DFT results

Formula & System & Functional & Remark & Work function change upon coating [eV] \\
\hline
adsorbate-free W(110) surface & ordered monolayer of the alkyne C8H6 (R-C≡CH → RCC* + ½ H2, R = phenyl), 4.72 molecules per square nanometre, with 2 in the computational cell & optB88-vdW on rev-vdW-DF2 geometries & this kind of calculation missed its lab check; such changes were mostly too negative; noisy by about 0.05 eV & -1.01 \\